DFT (PBEsol) gives a sheet of CuS an average nearest-neighbor distance of 2.278 Å, a geometric thickness (center to center of the outermost atoms) of 2.525 Å, a length of lattice vector a of 3.792 Å and a mean distance d_avg of the 4 nearest atoms from the Cu site of 2.278 Å.
DFT (PBEsol) gives Sr2PbO4 in Pbam (+1.5% uniaxial strain along [100], other dimensions held) an average nearest-neighbor distance of 2.292 Å, a min. Pb–1NN distance of 2.134 Å and a longest Pb–X distance (X = first-shell neighbor) of 2.305 Å.
DFT (PBEsol) predicts that Ta₅Nb₅Ge₆ in Cm (strained +2.4% in shear between [010] and [100]) has an average nearest-neighbor distance of 2.616 Å, a min. Ge–1NN distance of 2.542 Å and a longest Ge–X distance (X = first-shell neighbor) of 2.994 Å.
DFT (PBE) gives Hf₆BSn₂ in P-62m (cell parameters taken from Ti₆BSn₂) an average nearest-neighbor distance of 2.620 Å and a mean first-shell distance ⟨R⟩ for the Hf site of 2.794 Å.